| Formula | Space group | System | Theory | Remark | Result | experiment |
|---|---|---|---|---|---|---|
| Ti3V3C2N4 | C2/m | +2.4% biaxial strain in the (001) plane | GFN1-xTB (tight binding) | - | energy relative to the unstrained structure 13.40 meV atom⁻¹; half-trace of the in-plane stress tensor (compression negative) 9.372 GPa | - |
| EuIrP | P213 | - | PBE+U | - | formation energy per atom -1.02 eV atom⁻¹ | - |
| TaCr3VN5 | #8 | - | PBEsol | - | minimum first-shell coordination distance d_min of Ta 2.081 angstrom; longest Ta–neighbour distance in the first coordination sphere 2.132 angstrom | - |
| MgSn5O6 | #99 | +2.4% biaxial strain in the (001) plane | HSE06@PBE | - | calculated band gap E_g 1.37 eV | - |
| Ni | - | - | LDA | - | DOS near E_F (about ±0.2 eV) 1.595 states/eV per atom; Fermi velocity averaged over the Fermi surface 2.941 10⁵ m/s; electron spin polarization in an energy window around E_F -78.49 %; G_H 113.3 GPa; Hill-averaged Young's modulus 295.9 GPa; stiffness matrix element C11 346.5 GPa | shear modulus = 76 GPa (typical value), Young's modulus = 205 GPa (bulk), C11 = 246.5 GPa (fcc) |
| In3AsSb2 | #139 | -3% biaxial strain in the (001) plane | PBE | - | V/N 26.2 Å³/atom | - |
| ScYAl2O6 | R32 | at 4.5 GPa | MACE-MPA-0 (machine-learned potential) | - | V/N 9.8 Å³/atom | - |
| ordered In0.5Al0.5P0.5As0.5 | #160 | +3% biaxial strain in the (0001) plane, other dimensions held | HSE06@PBE | - | calculated E_g (direct) 1.269 eV | - |
| WGeSi2O8 | #12 | -0.5% uniaxial strain along [010] | PET-OMat-S (machine-learned potential) | - | energy relative to the unstrained structure 0.319 meV atom⁻¹; uniaxial stress (tension positive) -2.103 GPa | - |
| CaGe2 | #164 | - | PET-OMat-S (machine-learned potential) | - | G_H 31.80 GPa; Hill-averaged Young's modulus 78.88 GPa; E − E(R-3m) 12.37 meV atom⁻¹; Poisson's ratio from the Hill-averaged bulk and shear moduli 0.240; longitudinal sound speed in the polycrystalline material 4.631 km s⁻¹; v_t (polycrystal) 2.708 km s⁻¹ | - |
| ScCu3Se3 | R-3 | -1.5% biaxial strain in the (0001) plane | r2SCAN | doubtful | conduction-band effective mass 0.34 m₀ | - |
| In2PAs | P-4m2 | - | r2SCAN | - | V/N 27.0 Å³/atom | - |
| TiCoAgAl | #99 | -1.2% biaxial strain in the (001) plane | EAM (force field) | doubtful: it relaxed to a cell whose proportions differ from the given one's by over 8% | V/N 15.6 Å³/atom | - |
| cubic LaH2 | - | - | PBEsol | - | DOS near E_F (about ±0.2 eV) 0.314 states/eV per atom; Fermi velocity averaged over the Fermi surface 5.124 10⁵ m/s; G_H 32.66 GPa; Hill-averaged Young's modulus 84.27 GPa; stiffness matrix element C11 91.59 GPa; stiffness matrix element C12 54.68 GPa | - |
| TiCrC2 | #123 | - | PBE | not the ground state | V/N 9.4 Å³/atom | - |
| α-MnO2 | - | spins ferromagnetic | PBE | - | formation energy per atom -1.69 eV atom⁻¹ | MnO2 (phase not stated): formation enthalpy = -519.7 kJ/mol (298 K) |
| Sn3HfZr2O9 | #65 | - | PBEsol | - | V/N 14.1 Å³/atom | - |
| Hf2Zr4CB5 | #156 | -2% uniaxial strain along [0001] | PET-OMat-S (machine-learned potential) | - | V/N 14.2 Å³/atom | - |
| CsLuF4 | #166 | - | PBE0@PBE | - | calculated E_g (direct) 10.34 eV | - |
| Ge2ScSb3Te4Se4 | Cm | - | r2SCAN | - | calculated band gap E_g 0.23 eV | - |
| Ta2W3CN4 | Amm2 | - | revPBE | - | DOS near E_F (about ±0.2 eV) 0.327 states/eV per atom | - |
| Ta2Al | #136 | on the lattice of V2Al | PBE | - | calculated band gap E_g 0.00 eV | - |
| La3Ni2Ga2 | Pbcm | - | PBE | - | formation energy per atom -0.52 eV atom⁻¹ | - |
| TiPtTe4 | #10 | - | LDA | - | DOS near E_F (about ±0.2 eV) 0.627 states/eV per atom; largest atomic spin magnetic moment 0.000 Bohr magnetons | - |